Nb2IrSi2 in C2/m was studied in HSE06, where its density of states within about 0.4 eV of the Fermi level equals 0.327 states/eV per atom.